First-principles data

Crystal, Space group, System, lab value, Functional, Remark, Highest phonon wavenumber at q = 0 (without LO–TO splitting) [1/cm]
In3AlO6, R3, "biaxial ε_∥ = -2.4%, (0001) plane", -, PBEsol, without LO-TO splitting, 657
Ti2VMoSi4, Pmm2, -, -, PET-OMAD-S (machine-learned potential), doubtful: it relaxed to a cell whose proportions differ from the given one's by over 8%; without LO-TO splitting, 449
TiSiO4, Cmmm, -, -, PBEsol, without LO-TO splitting, 849
InGaS2, P63mc, on the lattice of InGaSe2, -, SevenNet-l3i5+D3(BJ) (machine-learned potential), without LO-TO splitting, 284
hcp Ru, P63/mmc, -1.5% biaxial strain in the (10-10) plane, -, PBE, without LO-TO splitting, 277
C, Fd-3m, -2% biaxial strain in the (001) plane, "unstrained C (diamond, Fd-3m): highest zone-centre phonon 1331 cm⁻¹ (Raman)", LDA, without LO-TO splitting, 1384
CdZnO2, P3m1, at the lattice parameters of MgZnO2, -, revPBE, without LO-TO splitting, 611
CuBiO2, P4mm, -, -, PBE, without LO-TO splitting, 394
W2PtAl5, P4/mmm, -, -, MACE-MPA-0 (machine-learned potential), without LO-TO splitting, 322
Pb2AlNbO6, P4/mmm, -, -, PBEsol, without LO-TO splitting, 716
Pt3CoGe2Si2, Pm, -, -, PET-OMat-S (machine-learned potential), without LO-TO splitting, 350
HfZrVN3, P3m1, -, -, SevenNet-0 (machine-learned potential), without LO-TO splitting, 542